First-principles data

At the r²SCAN level, the 11 non-hydroxyl O atoms (those within 4 Å of the defect) at interstitial H (charge +1; as a hydroxyl; nearest metals In at 2.4 Å, In at 2.6 Å, Ga at 2.9 Å, In at 3.0 Å and Ga at 3.1 Å) in InGaZnO4 (amorphous) (remark: not checked against measurements; a learned potential made the glass; without the cell's charged background, about 0.2 eV higher per unit of positive charge) shows an initial-state contribution to the mean oxygen 1s binding-energy shift from the same atoms in the absence of the defect of 0.15 eV.